{"compound": "B substituting for C close to the interface between SiO2 and 4H-SiC(11-20)", "system": "2.2 Å on the 4H-SiC side of interface 1", "method": "TASK", "remark": "one site in one model; a metastable level in HSE06; includes a wider rearrangement of the stack; the same calculation in HSE06 missed its lab check", "(+1/0) charge transition level above the VBM of 4H-SiC [eV]": 0.91, "(0/-1) charge transition level above the VBM of 4H-SiC [eV]": 0.69}